Q: What does ωB97M-V//r2SCAN+rVV10 give for the reaction O-WF5* + H2O2 → O-WF4(OOH)* + HF (co-reactant's ligand exchange; following O-H* + WF6 → O-WF5* + HF; the grafted W is bonded to one O of the surface) on α-cristobalite SiO2(101) terminated by 4.9 non-geminal single silanol groups per nm² (1.63 nm² cell) (remark: r2SCAN+rVV10 missed its lab check on barriers; a lower path may exist)?
A: The barrier height referenced to the adsorbed state is 1.01 eV, the relative energy of the transition state (zero = separated reactants) is 0.33 eV, the ΔE‡_rev (adsorbed products) is 0.03 eV and the energetic span of the reaction path, desorption included (largest rise from any state to a later one) is 1.09 eV.